We ran PET-OMAD-S (machine-learned potential) on Mo2RuCu [P4mm, No. 99] and found that its elastic constant C44 is 46.87 GPa, its Poisson's ratio (Hill average) is 0.401, its longitudinal speed of sound in a polycrystal is 5.533 km/s, its transverse speed of sound in a polycrystal is 2.251 km/s and its elastic Debye temperature is 315.2 K. We ran SCAN on Sn2Zn2S3Se [P3m1] and found that its formation energy is -0.52 eV/atom.